Computed values

Formula; Space group; Case; Functional; Remark; Result
trigonal HfZrSnSe6; P312, #149; -; r2SCAN+rVV10; -; bulk modulus 32 GPa
fluorite calcium fluoride; -; biaxial ε_∥ = -3%, (110) plane; r²SCAN; -; electron effective mass 0.57 m₀
monoclinic ordered SnS0.25Se0.75; C2/m, #12; -2.4% strain applied along the [001] axis; LDA; -; atomic volume 25.4 Å^3/atom
tetragonal Ca2B2SiO7; P-42_1m, #113; -; GW (G0W0@PBEsol); -; computed VBM–CBM gap 8.29 eV
orthorhombic ZrCoNiZn; F222, #22; biaxial ε_∥ = +1.5%, (110) plane; r²SCAN; -; "a-axis length 5.848 angstrom; b-axis lattice constant 5.684 angstrom; lattice constant c 6.660 angstrom; D_calc 8.227 g/cc; average nearest-neighbour interatomic distance 2.632 angstrom; shortest bond length from Co to its first coordination sphere 2.632 angstrom"
Zr2PdAu3; P4mm; -; PBEsol+DMFT; -; "highest long-lived on-site d-electron moment in the paramagnetic (PM) phase 0.015 μB; maximum short-time (τ = 0) d-shell moment 0.770 μB; quasiparticle mass enhancement 1.002"
monoclinic HfTeSe4; C2/m, #12; -; r2SCAN+D3(BJ); -; computed minimum direct band gap 0.789 eV
KNaCeCl6; Cm; -; MACE-MPA-0 (machine-learned potential); -; lowest optical phonon frequency at Γ (imaginary shown as negative) 18.32 cm⁻¹
triclinic HgGaCl4; P-1, #2; +1.2% strain applied along the [100] axis; DD-PBE0; -; computed minimum direct band gap 5.253 eV
monoclinic GeSnC; P2/c, #13; -; HSE; -; computed VBM–CBM gap 0.00 eV
rhombohedral Na4AgI5; R-3m, #166; -; HSE; -; computed VBM–CBM gap 3.71 eV
NaGeBiTe3; P3m1; -1% uniaxial strain along [0001]; HSE; -; electron effective mass 0.18 m₀
monoclinic ordered SnS0.2Te0.8; C2/m, #12; -; HSE; doubtful: the gap is so narrow that the bands may be crossed or inverted; computed minimum direct band gap 0.180 eV
monoclinic Ta2Mo4C3; C2/m, #12; biaxial ε_∥ = -1.6%, (001) plane; r²SCAN; -; atomic volume 12.7 Å^3/atom
tetragonal La2Pt2Pd4B; I4/mmm, #139; -; GGA-PBEsol; -; E_form -0.82 eV atom⁻¹
tetragonal AgAlZrSe4; I-4, #82; -; SCAN+rVV10; -; orientationally averaged effective hole mass (harmonic average) 1.260 m₀